First-principles data

[r2SCAN+rVV10] ZrO2:Mn (Pca2₁, 6.25% cation-site substitution, 3.12% of O sites vacant for charge balance), cell relaxed to zero stress, single Zr30Mn2O62 SQS, all units switched together via the tetragonal structure (remark: this method missed its lab check; probably an upper bound; real films switch at far lower fields): intrinsic coercive field from max. dE/dP along the path, forward switching = 7.7 MV/cm, ideal coercive field from the steepest point of the switching energy profile, backward = 3.8 MV/cm
[r2SCAN with HSE06 band edges + a polaron self-interaction correction] monoclinic HfO2, Mg(i) (remark: the carriers may be the host's own; a lower state may be missing): zero-phonon energy for hole capture at a centre of charge +1 = 4.81 eV, reorganization energy for hole capture by the q = +1 defect = 0.89 eV, avg. phonon energy (h⁺ capture at q = +1) = 67 meV, lower bound on the Huang–Rhys factor S for hole capture in charge state +1 = 13.3, classical energy barrier for hole capture by multiphonon emission at charge +1 = 4.34 eV, emission linewidth at 300 K for hole capture by the +1 charge state = 0.62 eV
[rev-vdW-DF2] clean MgO(100) surface with an adsorbed Sn_5 cluster, most stable configuration found, no reaction with the surface (remark: the same calculation in r2SCAN+rVV10 missed its lab check): binding energy per atom relative to isolated adatoms (positive = bound) = 1.41 eV, adatom detachment energy (one atom, final state an isolated adatom) = 1.50 eV, dissociation energy into adsorbed 3-atom and 2-atom clusters = 1.91 eV
[CCSD(T)//ωB97X-D3(BJ)] gaseous AlMe(CF3), name: methyl(trifluoromethyl)aluminium (remark: not checked against measurements): IP_vert = 8.14 eV, ionization energy (adiabatic, cation rearranged) = 5.75 eV, vertical EA = 1.42 eV, adiabatic electron affinity (AEA) = 1.82 eV, vertical electron detachment energy of the anion = 2.14 eV
[ωB97M-V//ωB97X-D3(BJ)] gas-phase dissociative attachment of an electron to Sn(OAc)2 (ionic fragment: rearranged Sn(OAc)⁻, neutral fragment: OAc) (remark: not checked against measurements): minimum energy thermochemically required for the reaction at 0 K = 3.50 eV
[HSE06 on r2SCAN geometries] Al interstitial in a-In2O3, EF − E_VBM = Eg/2 (remark: not checked against measurements; a learned potential made the glass): stable charge state q = 3 e
[RPBE//r2SCAN+rVV10] OH-terminated a-InGaZnO4, 6.9 OH/nm², etch step HBr(g) → Br (on 1 Ga) + H (on 1 O) (HBr splitting its H-Br bond, starting over Zn and O), periodic surface cell, 1.16 nm² in area (remark: not checked against measurements; one patch of a glass that a learned potential made; the surface is metastable, as it has a lower form): reaction energy relative to the separated reactants = -0.46 eV
[PBE0-D3(BJ)//ωB97X-D3(BJ)] Cl⁻ + C channel in DEA to gaseous CCl (remark: not checked against measurements): minimum energy thermochemically required for the reaction at 0 K = 0.79 eV
[ωB97M-V//r2SCAN+rVV10] beta-ZrF4 (100), reaction ZrBr* + 3 F* → Zr vacancy + ZrF3Br(g) at a top Zr atom (originally bonded to 6 F), periodic surface cell, 1.54 nm² in area (remark: not checked against measurements): desorption energy of the etching product = 3.43 eV
[transition-state theory with Eckart tunneling on ωB97M-V//ωB97X-D3(BJ)] gas-phase ligand-exchange reaction RhF6 + AlCl3 → RhClF5 + AlCl2F (remark: not checked against measurements; in ωB97M-V at 300 °C it's limited by collisions, so only an upper bound; a lower saddle may exist; overstated, as the saddle lies below the reactants; the pair may be trapped as a complex): log₁₀ of the second-order rate constant (cm³ molecule⁻¹ s⁻¹) in the infinite-pressure limit at 100 °C = -9.6, log₁₀ of the second-order rate constant (cm³ molecule⁻¹ s⁻¹) in the infinite-pressure limit at 200 °C = -9.6, log₁₀ of the second-order rate constant (cm³ molecule⁻¹ s⁻¹) in the infinite-pressure limit at 300 °C = -9.5, log₁₀ of the second-order rate constant (cm³ molecule⁻¹ s⁻¹) in the infinite-pressure limit at 400 °C = -9.5
[scalar-relativistic CCSD(T)] Li + Xe system (two neutral atoms in free space), lowest state found, referenced to the free atoms (remark: not checked against measurements): interatomic potential at 0.45 Å = 518.3 eV, interatomic potential at 0.5 Å = 397.6 eV, interatomic potential at 0.6 Å = 241.1 eV, interatomic potential at 0.7 Å = 150.6 eV, interatomic potential at 0.8 Å = 97.72 eV, interatomic potential at 0.9 Å = 66.26 eV
[harmonic transition-state theory on RPBE//rev-vdW-DF2] dissociation of adsorbed CH2CH into adsorbed CH2C and H on the Ni/Si-terminated NiSi(111) surface: decadic logarithm of the forward rate coefficient in s⁻¹ at 200 °C = -6.7, decadic logarithm of the forward rate coefficient in s⁻¹ at 300 °C = -3.2, decadic logarithm of the forward rate coefficient in s⁻¹ at 400 °C = -0.7, base-10 logarithm of the per-site reverse rate constant in s⁻¹ at 300 °C and unit coverages = 0.4